Simulation summary

We ran DD-PBE0 on LaAuTe2 [C2/m] and found that its theoretical band gap is 1.04 eV. When C15 ZrCr2 [Fd-3m] is calculated with HSE06, the theoretical band gap is 0.00 eV. We ran PBEsol on ordered Sc0.5In0.25Ga0.25N [Amm2, No. 38] (-1.2% [100] uniaxial strain) and found that its theoretical band gap is 1.45 eV. We ran TASK on Ag2Ba2SeTeF2 [P4mm, No. 99] (+1.5% biaxial strain parallel to (100)) and found that its theoretical band gap is 2.41 eV. When Mo6WCo [C2/m, No. 12] is calculated with HSE03 (remark: not the ground state), the theoretical band gap is 0.00 eV. When HfBa2Se4 [I4/mmm, No. 139] (+0.5% biaxial strain parallel to (001)) is calculated with DD-RSH-CAM, the theoretical band gap is 1.37 eV. We ran revTPSS on ordered Sn0.3Ge0.3Si0.4 [R3m, No. 160] and found that its theoretical band gap is 0.00 eV. We ran HISS+SOC on Rb3RhH6 [Fm-3m] and found that its theoretical band gap is 5.16 eV. When VAgGa [P4/nmm] is calculated with vdW-DF2, the theoretical band gap is 0.00 eV. We ran LDA on Bi3AuCu2Sr6 [Immm, No. 71] (at the lattice parameters of Ca6Cu2AuBi3) and found that its theoretical band gap is 0.00 eV. We ran HISS+SOC on BeLiVO4 [I-4] and found that its theoretical band gap is 6.05 eV. We ran mTASK on Cs2Rb2BeAsP [R3m] and found that its theoretical band gap is 3.79 eV. When VRh [P2/m] is calculated with HISS, the theoretical band gap is 0.00 eV. We ran PBEsol on ordered Sc0.25Ga0.5Al0.25N [R-3m, No. 166] (at the lattice parameters of ScIn2AlN4) and found that its theoretical band gap is 1.23 eV. When Ru2TiMoSi4 [Pm] is calculated with HSE06, the theoretical band gap is 0.00 eV. We ran B3LYP on TeSe2 [C2, No. 5] (-2.25% equibiaxial strain in (010), other strain components zero) and found that its theoretical band gap is 1.55 eV.